Calculated properties

We ran HSE06 on NbBr3 (Pmmn) and found that its computed minimum direct band gap is 1.03 eV. When CoRh (Pmma) is calculated with PBEsol, the mean atomic volume is 12.1 Å3/atom. We ran r²SCAN on ScBe2 (P6/mmm) and found that its mean atomic volume is 13.8 Å3/atom. We ran r²SCAN on thallous iodate (R3m) and found that its density is 6.79 g/cm³, its formation energy with respect to competing phases is -8 meV atom⁻¹ and its cohesive energy (E$_{coh}$) is 2.93 eV per atom. Experiment gives it a density of 6.8 g/cm³ (trigonal).